With r2SCAN+rVV10, we obtain for the reaction PH2C(CH3)3(g) → PH2* + C(CH3)3* (dissociative adsorption; the two halves go to the two atoms of one dimer) at whichever two nearby dimer atoms give the lowest path (bare Si and bare Si) on clean Si(001)-(2×1) (surface cell area 2.36 nm²) a length of the new P-Si bond in the product of 2.27 Å and a length of the new C-Si bond in the product of 1.92 Å.